* amorphous B51Si49 oxynitride with 30% N: r2SCAN+rVV10 (remark: a learned potential made the glass) dielectric constant (electronic part) 2.52, static dielectric constant κ 4.35